## one Fe atom on defect-free freestanding single-layer 1T-PtS2
r²SCAN+rVV10 results
remark: this method missed its lab check
depth of the deepest binding site below the free-atom energy (positive if bound): 3.39 eV
energy of the transition state for crossing the sheet, with the free atom as zero: -1.47 eV
ΔE at the most stable site vs. bulk Fe: 1.50 eV
ΔETS for passing through the sheet (ref. bulk Fe): 3.41 eV

## surface reaction cyclo[C(CC)CHCHCHCHCH](ads) → cyclo[C(CC)CCHCHCHCH](ads) + H(ads) on Ru(10-15)
RPBE//rev-vdW-DF2 results
remark: not checked against measurements
ΔEr (each adsorbed species calculated separately): 0.12 eV

## gas-phase dissociation Rh(MeCp)(C2H4)2 → Rh(MeCp)(C2H4) + C2H4
r²SCAN-D4//ωB97X-D3(BJ) results
remark: not checked against measurements
0 K bond dissociation energy: 1.78 eV

## reduction half-cell [Pd(OH)3(H2O)3]⁺ + 2 e⁻ ⇌ [Pd(OH)3(H2O)]⁻ + 2 H2O (aqueous)
ωB97M-V/SMD//B3LYP-D4 with 12 explicit outer waters plus a DLPNO-CCSD(T) correction found without them results
remark: the method's mean absolute error on like measurements is 0.09 V
standard potential E° vs. SHE: 1.11 V